Computed values

Calculations on a Si monovacancy (V_Si) in beta-Si₃N₄ [P6₃/m] (charge -1, spin 1/2, about C1 symmetry, nucleus: N with 3 Si at 1.73 to 1.75 Å, 2.85 Å from the atom with the most spin) with DD-PBE0 on HSE06 geometries yield an a_iso(¹⁴N) of 2.78 MHz, a nitrogen-14 anisotropic hyperfine parameter (A∥ − a)/2 of 1.26 MHz, a ¹⁴N quadrupole coupling constant e²qQ/h of -1.99 MHz and a ∫(ρ↑ − ρ↓) dV over the atom's Voronoi cell of 0.020 electrons.
With PBEsol on HSE06 geometries, we obtain for Li on Ga's site in wurtzite GaN [P63mc] (charge 0, spin 1, about Cs symmetry, nucleus: N with 3 Ga at 1.89 to 1.91 Å and 1 Li at 1.91 Å, 3.4 Å from the atom with the most spin, mean of 2 alike) an a_iso(¹⁴N) of 1.99 MHz, a nitrogen-14 anisotropic hyperfine parameter (A∥ − a)/2 of 2.00 MHz, a ¹⁴N quadrupole coupling constant e²qQ/h of -1.69 MHz and a ∫(ρ↑ − ρ↓) dV over the atom's Voronoi cell of 0.101 electrons.
Calculations on P on the Si site (P_Si) in Si₂N₂O [Cmc2₁] (charge -2, spin 1/2, about C1 symmetry, nucleus: N with 2 Si at 1.63 Å, 2.68 Å from the atom with the most spin) with r²SCAN on HSE06 geometries (remark: this charge is never the stable one; in a test radical the isotropic part was over 25% off the all-electron value) yield an a_iso(¹⁴N) of 29.0 MHz and a nitrogen-14 anisotropic hyperfine parameter (A∥ − a)/2 of 4.09 MHz.